Simulation summary

* elementary step Rh(CH$_{2}$CHCH$_{2}$)(CO)$_{2}$* + O* → Rh(CH$_{2}$CHCH)(CO)$_{2}$* + OH* on Rh(211): optB88-vdW//rev-vdW-DF2 (remark: the same calculation in rev-vdW-DF2 missed its lab check) activation barrier from reactants adsorbed at infinite separation 1.52 eV
* clean RuAl(110), Cl atom (bonded to Si, and to Ru of the surface; one of 2 alike) of intact adsorbed SiH2Cl2, coverage 1.00 per nm²: r2SCAN+rVV10 (remark: at best metastable, as a reacted form is lower) bonded Cl–Si distance 2.06 angstrom, Cl–Ru(surf) bond length 2.61 angstrom, Δz above the uppermost heavy atom of the adsorbate-free surface 2.7 angstrom
* gaseous acetaldehyde (MeCHO), C atom (bonded to 3 H and C), isolated molecule: r2SCAN+rVV10 bonded C–H distance 1.09 angstrom, bond length d(C-C) 1.50 angstrom
* amorphous In-Ga-Zn-O (In:Ga:Zn = 3:1:1), In atom (neighbours O at 2.09, 2.12, 2.19, 2.21, 2.26 and 2.31 Å; nearest metal In at 3.16 Å; 2.73 Å from the defect) at interstitial H (charge +1; as a hydroxyl; nearest metals In at 2.5 Å, Ga at 2.6 Å, In at 2.7 Å, In at 2.7 Å and In at 2.8 Å): LAK ΔSCF on r2SCAN geometries (remark: not checked against measurements; a learned potential made the glass; without the cell's charged background, about 0.2 eV higher per unit of positive charge) E$_{B}$(In 3d) − ⟨E$_{B}$(In 3d, defect-free film)⟩ 0.11 eV